Simulation summary

HSE06 run on Ba2Au2GaSn (space group #14), SL with (m, n) = (2, 2) finished: density of states within about 0.4 eV of the Fermi level = 0.503 states/eV per atom
HSE06 run on SbRh3 (space group #221) finished: density of states within about 0.4 eV of the Fermi level = 0.299 states/eV per atom
PBEsol+U run on BaSrFeRuO6 (space group #216), SL with (m, n) = (1, 1) (remark: not the ground state) finished: density of states within about 0.4 eV of the Fermi level = 0.388 states/eV per atom, spin polarisation near the Fermi level = 35.16 %, largest spin moment on one atom = 4.003 μB
GGA-PBEsol run on Ta5VPdAu (space group #25), SL with (m, n) = (3, 3) finished: density of states within about 0.4 eV of the Fermi level = 1.053 states/eV per atom, spin polarisation near the Fermi level = 7.34 %, largest spin moment on one atom = 0.814 μB
r²SCAN run on ordered Mg0.5Cd0.5Te (space group #47), SL with (m, n) = (3, 3) finished: density of states within about 0.4 eV of the Fermi level = 0.279 states/eV per atom
vdW-DF3-opt1 run on HfZrAl3 (space group #9), SL with (m, n) = (2, 2) finished: density of states within about 0.4 eV of the Fermi level = 0.564 states/eV per atom
AM05 run on Au2MnRhS4 (space group P2), 1 + 1 superlattice finished: density of states within about 0.4 eV of the Fermi level = 0.422 states/eV per atom, spin polarisation near the Fermi level = -63.32 %, largest spin moment on one atom = 2.022 μB
AM05 run on Ag2PbSe3 (space group Cmc21) finished: density of states within about 0.4 eV of the Fermi level = 0.482 states/eV per atom
r²SCAN run on Y3HfO (space group #221) finished: density of states within about 0.4 eV of the Fermi level = 1.059 states/eV per atom
GGA-PBEsol run on PdAl2 (space group Fm-3m) finished: density of states within about 0.4 eV of the Fermi level = 0.386 states/eV per atom
GGA-PBEsol run on Zr6PtPd (space group #200) finished: density of states within about 0.4 eV of the Fermi level = 1.111 states/eV per atom
r²SCAN run on Zr4CoPt (space group I422) finished: density of states within about 0.4 eV of the Fermi level = 1.206 states/eV per atom
r²SCAN-L run on InSn (space group #129), SL with (m, n) = (2, 2) finished: density of states within about 0.4 eV of the Fermi level = 0.507 states/eV per atom
r²SCAN run on Sc4Ru2LiCu (space group #123), SL with (m, n) = (1, 1) finished: density of states within about 0.4 eV of the Fermi level = 0.569 states/eV per atom
r²SCAN run on Fe6Al2N (space group #123) finished: density of states within about 0.4 eV of the Fermi level = 0.608 states/eV per atom, spin polarisation near the Fermi level = -35.45 %, largest spin moment on one atom = 2.612 μB
MS-PBEl run on OsMnSn4 (space group #97) finished: density of states within about 0.4 eV of the Fermi level = 0.436 states/eV per atom, spin polarisation near the Fermi level = -22.31 %, largest spin moment on one atom = 2.936 μB